First-principles data

Q: What does HSE06 give for chalcopyrite CdSiSb$_2$?
A: The formation energy per atom is 0.00 eV per atom.

Task: estimate the r²SCAN result for PdTa$_2$Te$_6$ (C2/m) (remark: doubtful: it includes the strain energy of another functional's geometry).
Answer: formation energy per atom -0.39 eV per atom